Calculated properties

When FeIrSb5Te (C2/m) is calculated with r2SCAN meta-GGA, the D_calc is 8.34 g cm⁻³, the formation energy with respect to competing phases is 40 meV per atom and the cohesion energy is 3.54 eV atom⁻¹.
When the (01-13) facet of YZr2N3 (P-3m1, No. 164) is calculated with r2SCAN meta-GGA, the surface formation energy is 1.77 J/m2.
When Li12Ca2La2Te3 (R-3m, No. 166) is calculated with r2SCAN meta-GGA, the ΔR between polarizations at 800 nm is 3 points.
When Cs2AlTi2BO8 (I-42d, No. 122) is calculated with evGW0 from r²SCAN, the Eg^dir (evGW₀) is 7.32 eV.
We ran r2SCAN meta-GGA on Nb4Tc4H (P4/mmm, No. 123) and found that its atomic volume is 14.5 Å3/atom.
When PrNiGe (Pnma, No. 62) is calculated with phonons alone in r²SCAN, at 300 K, the electron mean free path λ at 300 K (r2SCAN) is 1.8 nm.
We ran HSE06 hybrid DFT on NaBaTiNbO6 (R3m) and found that its magnetization M is 0.00 Bohr magnetons per atom.
We ran HSE06 hybrid DFT on Pt2SnO6 (C2/m) (temperature: 300) and found that its phonon thermal conductivity along c at 300 K from Boltzmann transport calculations with the HSE06 hybrid functional is 26.67 W/(m K).
When TiNbO4 (C2/c, No. 15) is calculated with r²SCAN+U, the calculated Eg is 1.40 eV.
When Bi4Ni4O11 (Pnma) is calculated with r²SCAN+U, the ΔHf is -1.22 eV atom⁻¹.
When Fe4AlSi3 (Im-3m, No. 229) is calculated with r2SCAN meta-GGA, the D_calc is 6.70 g cm⁻³, the formation energy with respect to competing phases is 7 meV per atom, the cohesion energy is 4.82 eV atom⁻¹ and the DOS at EF is 0.28 per eV per atom.
We ran r2SCAN meta-GGA on HfNb5AlSn (Pmm2) and found that its magnetization M is 0.00 Bohr magnetons per atom.